Simulation summary

HSE06 on r2SCAN geometries run on low-density amorphous InGaZnO4 (5.53 g/cm³), O atom (bonded to 2 Ga and 1 Zn at 1.87 to 1.99 Å), no defects, quench #4 (remark: such values missed their lab check; a learned potential made the glass) finished: ¹⁷O NMR quadrupolar coupling parameter C_Q = 3.87 MHz